DFT results

Q: What does PBEsol give for ZnAu (R-3m) (1 + 1 superlattice)?
A: The density of states within about 0.4 eV of the Fermi energy is 0.290 states/eV per atom, the directionally averaged bare plasma frequency is 8.381 eV, the ħω_p,ab is 7.775 eV, the Drude ħω_p (c-axis component) is 9.477 eV, the directionally averaged resistivity–mean free path product is 8.734 10⁻¹⁶ Ω m² and the basal-plane ρλ is 9.123 10⁻¹⁶ Ω m².

Task: estimate the BEEF-vdW result for rhombohedral PdSrH₂ (#166).
Answer: lowest Γ-point phonon frequency excluding acoustic modes (imaginary reported as negative) 85.91 1/cm

Task: estimate the r²SCAN+D3(BJ) result for RaAl2Br6 (R3).
Answer: formation energy from the elements -1.70 eV/atom

Q: What does r²SCAN give for GeMo2SiSb2 (P-4m2)?
A: The out-of-plane (c-axis) ρλ product is 30.27 10⁻¹⁶ Ω m².

Q: What does MACE-MPA-0 (machine-learned potential) give for In4NP2As (Cm)?
A: The K0 is 70 GPa.

Task: estimate the HSE06 result for orthorhombic AlGa₃P₂As₂ (#25).
Answer: calculated band gap 1.89 eV

Q: What does HSE06 give for orthorhombic CoIrRuNb (#47) (+0.8% (001) biaxial strain)?
A: The lowest Γ-point phonon frequency excluding acoustic modes (imaginary reported as negative) is 147.5 1/cm.

Task: estimate the r²SCAN result for tetragonal Sn₂AuInAg₂ (#115).
Answer: density 9.042 g/cm³, mean nearest-neighbour (NN) spacing 2.835 Å, unit-cell parameter a 4.549 Å, unit cell dimension c 6.789 Å and Ag-site bond length averaged over the 8 nearest neighbours 2.838 Å